Computed values

scalar-relativistic LDA run on free pair of neutral fluorine and lutetium atoms, lowest electronic state found, relative to the separate atoms (remark: not checked against measurements) finished: potential energy of interaction with the atoms 1.1 Å apart = 28.51 eV, potential energy of interaction with the atoms 1.2 Å apart = 14.17 eV, potential energy of interaction with the atoms 1.3 Å apart = 4.922 eV, potential energy of interaction with the atoms 1.4 Å apart = -0.979 eV, potential energy of interaction with the atoms 1.5 Å apart = -4.626 eV, potential energy of interaction with the atoms 1.6 Å apart = -6.759 eV
r²SCAN+rVV10 run on slab model of the orthorhombic Pca21 HfO2 (110) surface (free-standing, 8 cation layers), polar axis c, 2×1 cell, bare (remark: not checked against measurements) finished: avg. bond length (cation layer no. 1 from the surface, top/bottom avg.) = 2.061 angstrom, avg. bond length (cation layer no. 2 from the surface, top/bottom avg.) = 2.126 angstrom, avg. bond length (cation layer no. 3 from the surface, top/bottom avg.) = 2.126 angstrom, avg. bond length (cation layer no. 4 from the surface, top/bottom avg.) = 2.131 angstrom
optB88-vdW//rev-vdW-DF2 run on SiH3 adsorbed on Mo(110), 1.12 nm² cell (remark: at best metastable in rev-vdW-DF2) finished: average formation energy per adsorbate at a coverage of 3.6 nm⁻², relative to gas-phase SiH4 and H2 = -2.02 eV, average formation energy per adsorbate at a coverage of 4.5 nm⁻², relative to gas-phase SiH4 and H2 = -1.98 eV, average formation energy per adsorbate at a coverage of 5.3 nm⁻², relative to gas-phase SiH4 and H2 = -1.94 eV, average formation energy per adsorbate at a coverage of 6.2 nm⁻², relative to gas-phase SiH4 and H2 = -1.77 eV, average formation energy per adsorbate at a coverage of 7.1 nm⁻², relative to gas-phase SiH4 and H2 = -1.50 eV
DFT-LDA run on yttrium-doped ZrO2 in the polar Pca2_1 phase, Y on 6.25% of cation sites with compensating V_O on 1.56% of O sites, clamped to the polar phase's (111) plane at -1% biaxial strain, in its own lowest orientation, one quasi-random Zr30Y2O63 cell (remark: not checked against measurements) finished: shortest axis of the pseudocubic unit cell = 5.022 angstrom, intermediate pseudocubic lattice constant = 5.046 angstrom, length of the longest pseudocubic cell edge = 5.194 angstrom
r²SCAN-D4/SMD//B3LYP-D4 run on CH3C(O)OOH + SiF(SiH3)3 → CH3COOH + SiF(SiH3)2(OSiH3) (in water), undissociated molecules at 1 mol/L in pure water, no explicit solvent (remark: checked against only a few measurements) finished: Gibbs free energy change for the reaction at 25 °C = -498.6 kJ/mol
DFT (PBEsol) run on an α-In2Se3-type monolayer of In2Se3, at -1% biaxial strain, uniform polarization reversal at fixed lattice (remark: not checked against measurements) finished: switching barrier = 31.80 meV per 5-atom cell
r²SCAN+rVV10 run on Cl-covered Si(111), reaction SiCl2(g) + Cl* → SiCl3* (insertion in a surface bond) at a surface Si atom, 1.15 nm² cell (remark: not checked against measurements) finished: E_ads before reaction (negative = bound) = -0.28 eV, E_rxn (product vs. separated reactants) = -0.92 eV
DFT (r2SCAN) run on Mo1 P1 (P-6m2, No. 187), freestanding 1.43-nm-thick (0001)-oriented thin film, 9 atomic layers, both faces Mo-terminated, 300 K, current along [1-100] (remark: not checked against measurements) finished: width-normalised Sharvin conductance G_Sh/W = 9.53 G₀/nm, ballistic conductance normalised to cross-sectional area = 0.516 ×10¹⁵ S/m², ballistic conductance per unit area relative to bulk = 0.869, bulk-normalized conductivity (CRTA, same τ as bulk) = 0.535
HSE06-D3(BJ)//r²SCAN+rVV10 with a CCSD(T) cluster correction run on amorphous SiO2 with 4.1 OH per nm², etch step (*O)3SiF + H2(g) → (*O)2SiHF + *OH (H2 breaking the Si-O back bond), at the Si that starts bonded to F at 1.58, O at 1.60, O at 1.61 and O at 1.63 Å, whose 1.63 Å bond breaks, 1.45 nm² cell (remark: not checked against measurements; one patch of a glass that a learned potential made; one site of one small amorphous model; the reference surface relaxed to a lower form; the surface is metastable, as it has a lower form) finished: adsorption energy E_ads before reaction (negative = exothermic) = -0.07 eV, energy of reaction (infinitely separated reactants to product) = 0.16 eV
r²SCAN+rVV10 run on 4-atom Ru nucleus on a Pt(111) substrate, lowest form found, unreacted with the surface (remark: this method missed its lab check; includes a change of the slab's own moment; the program warned about an electronic state) finished: island binding energy per atom with respect to well-separated adatoms (> 0 if bound) = 0.41 eV, single-atom removal energy, referenced to an isolated adatom on the surface = 0.62 eV
transition-state theory on r²SCAN+rVV10 run on α-phase Al2O3(0001) surface after hydroxylation, with an areal density of bridging OH of 15.3 nm⁻², reaction O-H* + (O)2AlEt* → (O)3Al* + C2H6 (later ligand exchange; following O-H* + AlEt3 → O-AlEt2* + C2H6 and then O-H* + O-AlEt2* → (O)2AlEt* + C2H6; the grafted Al is bonded to one Al, two O and one OH of the surface), 1.37 nm² cell (remark: this method missed its lab check on barriers) finished: log₁₀ of the first-order rate constant for barrier crossing at 100 °C, in s⁻¹ = -12.3, log₁₀ of the first-order rate constant for barrier crossing at 200 °C, in s⁻¹ = -7.1, log₁₀ of the first-order rate constant for barrier crossing at 300 °C, in s⁻¹ = -3.8, log₁₀ of the first-order rate constant for barrier crossing at 400 °C, in s⁻¹ = -1.4
LAK on r²SCAN geometries run on a-InGaZnO4 (low density, 5.53 g/cc), O atom (bonded to 1 In and 2 Ga at 1.87 to 2.20 Å), defect-free, quenched sample 6 (remark: such values missed their lab check; a learned potential made the glass) finished: ¹⁷O C_Q = 5.62 MHz